DFT results

Formula & Symmetry & Method & Result \\
\hline
Cd2ZnSe3 & Imm2 & r2SCAN+rVV10 & rms displacement of Se along the a axis at 298 K 0.119 Å; rms displacement of Se along the b axis at 298 K 0.116 Å; rms thermal displacement of Se atoms parallel to c at 298 K 0.117 Å \\
YNi3Ga2 & P6/mmm, #191 & r2SCAN & rms thermal displacement of Y atoms parallel to c at 298 K 0.123 Å; Y RMS displacement ⊥ c at 298 K 0.081 Å; rms thermal displacement of Ni atoms parallel to c at 298 K 0.078 Å; Ni RMS displacement ⊥ c at 298 K 0.078 Å; rms thermal displacement of Ga atoms parallel to c at 298 K 0.066 Å; Ga RMS displacement ⊥ c at 298 K 0.087 Å \\